PBEsol on r2SCAN geometries run on Ti2N (P42/mnm), Bi on N's site (remark: not checked against measurements) finished: solution energy of Bi relative to bulk Bi and N₂ = 11.03 eV